compound	space group	method	Fermi-level density of states [per eV per atom]
LaZn₂InAl	I-4m2	r2SCAN	0.29